| crystal | system | theory | remark | result |
|---|---|---|---|---|
| hydroxylated m-ZrO2(-111) surface (4.5 bridging OH/nm²) | reaction O-H* + HfCl4 → O-HfCl3* + HCl at a full inhibitor layer of butylphosphonic acid (bound by BuPO3H2 + OH* → PC4H10O3* + H2O; 4.5 per nm²), less one molecule per cell,, 1.33 nm² periodic slab model | rev-vdW-DF2//r2SCAN+rVV10 | not checked against measurements; other bonds change too; the reference layer relaxed to a lower form; the separated products may be too high | reaction energy (from the separated reactants to the separated products) 0.20 eV |
| step TiF2* + H* → TiF* + HF* on the Al-terminated γ-TiAl(110) surface | - | optB88-vdW//rev-vdW-DF2 | this method puts whole depositions too far uphill | reaction energy (each species adsorbed separately) 2.70 eV |
| silicon-rich a-SiN:H ([H] = 13 at.%, cell composition Si52N56H16) | reaction Si-N + NH3 → Si-NH2 + H-N of one molecule with one Si-N bond, avg. over 3 typical bond sites | r2SCAN+rVV10 | this method missed its lab check on reaction energies; the glass is a bond-switching model; many such bonds gave no path; at some sites the attacked bond doesn't fully break; at some sites it includes a lasting rearrangement of the glass | reaction energy (from the free gas and the empty glass, negative if favourable) 1.59 eV |
| protonation of adsorbed acac by NH3* to form Hacac* and NH2* on Rh(111) | Hacac: acetylacetone (enol), acac: acetylacetonate | rev-vdW-DF2 | not checked against measurements | reaction energy (each species adsorbed separately) 0.24 eV |
| Ta(NH2)Br* → TaBr* + NH2* on the N-terminated ε-TaN(10-11) surface | - | rev-vdW-DF2 | this method puts whole depositions too far uphill | reaction energy (each species adsorbed separately) -0.06 eV |
| the reaction MoOCl4* → MoOCl3* + Cl* on Mo(321) | - | rev-vdW-DF2 | this method puts whole depositions too far uphill | reaction energy (each species adsorbed separately) -1.63 eV |
| SiHCl* ⟶ SiH* + Cl* at the Si-terminated (011) facet of IrSi (lattice constants b < a < c) | - | rev-vdW-DF2 | not checked against measurements | reaction energy (each species adsorbed separately) -0.01 eV |
| bare (0001) surface of α-Al2O3 | etch step (*Br)2(*O)3AlBr → the surface without it + AlBr3(g) (AlBr3 leaving; once the site has reacted with 3 HBr), lateral cell size: 1.37 nm² | HSE06-D3(BJ)//r2SCAN+rVV10 | not checked against measurements; other bonds change too | reaction energy (to the separated products) 6.11 eV |
| the reaction Ru(C2H5)Cl(CO)3* → RuCl(CO)3* + C2H5* on Al-terminated RuAl(100) | - | RPBE//rev-vdW-DF2 | this method puts whole depositions too far uphill | reaction energy (each species adsorbed separately) -0.69 eV |
| elementary step *Al(Me-amd)(C2H5) → *Al(Me-amd) + *C2H5 over Al/Co-terminated CoAl(110) | Me-amd: N,N'-dimethylacetamidinate | optB88-vdW//rev-vdW-DF2 | this method puts whole depositions too far uphill | reaction energy (each species adsorbed separately) -0.04 eV |
| bare TiN(100) | reaction SiMe2(NMe2)2 → SiMe2(NMe2)* + NMe2* (dissociative adsorption), 1.16 nm² cell | rev-vdW-DF2//r2SCAN+rVV10 | not checked against measurements | reaction energy (from the separated reactants to the product) -0.90 eV; reaction energy (from the separated reactants to the product, at the best site found) -1.04 eV |
| clean Ru(0001) surface | reaction NiCp2 → C10H9Ni* + H* (by C-H scission; NiCp2 = bis(cyclopentadienyl)nickel), 1.01 nm² periodic slab model | optB88-vdW//r2SCAN+rVV10 | not checked against measurements | reaction energy (from the separated reactants to the adsorbed products, with the surface annealed) -3.88 eV |
| amorphous Si3N4 surface with 4.3 NH2 nm⁻² and 4.3 NH nm⁻² | reaction [C5H9O2]* + Mo(CO)6 → [C5H9O2]Mo(CO)5* + CO at a full inhibitor layer of pivalic acid (bound by tBuCOOH + NH2* → C5H9O2* + NH3; 3.4 per nm²), 1.16 nm² periodic slab model | r2SCAN+rVV10 | not checked against measurements; its edge-sharing tetrahedra may be unusually reactive; one patch of a glass that a learned potential made; the slab has a lower form | reaction energy (from the separated reactants to the adsorbed products) 1.34 eV; reaction energy (from the separated reactants to the separated products) 1.39 eV |
| clean W(110) surface | reaction ZrCl4 → ZrCl3* + Cl* at a full inhibitor layer of (dimethylamino)trimethylsilane (bound by SiMe3(NMe2) → SiC5H14N* + ½ H2; 2.0 per nm²), 1.48 nm² periodic slab model | r2SCAN+rVV10 | not checked against measurements; the inhibitors move aside, over an unknown barrier | reaction energy (from the separated reactants to the adsorbed products) -2.24 eV |
| amorphous SiO2 with 4.1 OH per nm² | reaction O-H* + Zr(NMe2)4 → O-Zr(NMe2)3* + HNMe2 (Zr(NMe2)4 = tetrakis(dimethylamido)zirconium) at a full inhibitor layer of bis(dimethylamino)dimethylsilane (bound by SiMe2(NMe2)2 + H* → SiC4H12N* + C2H7N; 2.1 per nm²), less one molecule per cell,, 1.45 nm² cell | ωB97M-V//r2SCAN+rVV10 | not checked against measurements; one patch of a glass that a learned potential made; the reference layer relaxed to a lower form; the slab has a lower form | reaction energy (from the separated reactants to the adsorbed products) -2.37 eV; reaction energy (from the separated reactants to the separated products) -1.55 eV |
| the reaction NH2NH* → NHNH* + H* on Ni(111) | - | optB88-vdW//rev-vdW-DF2 | not checked against measurements | reaction energy (each species adsorbed separately) 0.19 eV |